DFT results

MgNb2O4 [Pbcm], (011) surface, ending in half a plane of Nb over 2 O, from the bulk band edges by HSE06 hybrid DFT => ionization potential (IP) 3.66 eV
Rb2HgSnTe4 (101) [I-42m], terminated by half a plane of RbSn over Te, from the bulk band edges by r2SCAN+rVV10 => ionization potential (IP) 4.59 eV
parakeldyshite (Na2ZrSi2O7) [P-1], (001) surface, ending in NaO over SiO, from the bulk band edges by HSE06 hybrid DFT => ionization potential (IP) 5.93 eV
Cu2ZnSiTe2Se2 (001) [C2], terminated by half a plane of Zn over Te, from the bulk band edges by r2SCAN meta-GGA => ionization potential (IP) 4.94 eV